Computed values

Compound	Space group	Method	Result
AgNb5	P4/mmm	PET-OMat-S (machine-learned potential)	atomic volume 18.3 A^3/atom
Ni3Zr8Ge	P422	PET-OMat-S (machine-learned potential)	isotropic shear modulus μ (Hill approximation) 26.64 GPa; isotropic Young's modulus in the Voigt–Reuss–Hill (VRH) scheme 74.08 GPa; C11 153.5 GPa; C12 101.8 GPa; C13 91.32 GPa; C33 140.6 GPa